{"compound": "Fr2MgF4", "space_group": "I4/mmm, #139", "method": "HSE", "calculated lowest direct bandgap [eV]": 7.59, "calculated energy gap including spin-orbit interaction [eV]": 7.08, "calculated spin-orbit-corrected direct band-gap energy [eV]": 7.08}
{"compound": "FrAuBr3", "space_group": "I4/mmm, #139", "method": "HSE", "calculated lowest direct bandgap [eV]": 0.89, "calculated energy gap including spin-orbit interaction [eV]": 0.84, "calculated spin-orbit-corrected direct band-gap energy [eV]": 0.88}
{"compound": "PuP2IO8", "space_group": "C2/m, #12", "method": "r2SCAN+U", "calculated lowest direct bandgap [eV]": 0.70, "calculated energy gap including spin-orbit interaction [eV]": 0.60}
{"compound": "Cs3IBr2", "space_group": "P-3m1, #164", "method": "HSE", "calculated lowest direct bandgap [eV]": 4.97, "calculated energy gap including spin-orbit interaction [eV]": 4.65, "calculated spin-orbit-corrected direct band-gap energy [eV]": 4.65}